Computed values

| compound | symmetry | case | method | remark | cleavage energy [J m⁻²] |
|---|---|---|---|---|---|
| V2MnBr6 | C2/m, #12 | atomically thin sheet, 1 layer | rVV10 | not the ground state | 0.28 |
| HfZrTaS6 | P312 | sheet, 1 layer | r2SCAN+D3(BJ) | - | 0.38 |
| CrMnSe4 | P2/m, #10 | atomically thin sheet, 2 layers | rVV10 | - | 0.56 |
| 3R-Lu2CCl2 | - | atomically thin sheet, 2 layers | rev-vdW-DF2 | - | 0.23 |
| WSSe | Pnnm, #58 | atomically thin sheet, 3 layers | r2SCAN+D3(BJ) | - | 0.48 |
| HfZrS2Te2 | C2/m, #12 | atomically thin sheet, 2 layers | r2SCAN+D3(BJ) | - | 0.33 |
| ScAgP2Se6 | P-31c, #163 | atomically thin sheet, 1 layer | rVV10 | - | 0.35 |
| Ni2TeSe3 | R-3m, #166 | atomically thin sheet, 2 layers | r2SCAN+D3(BJ) | - | 0.53 |